First-principles data

ωB97M-V/SMD//B3LYP-D4 predicts that ethylenediamine-assisted hydrolysis of the Si–N bond in the silicon nitride cluster model Si(OH)3-N(SiH3)2 in aqueous solution (1 M etchant, 3 more waters treated explicitly, associative channel) (remark: this method missed its lab check) has an electronic energy of the product complex relative to the separated reactants of -89.3 kJ/mol.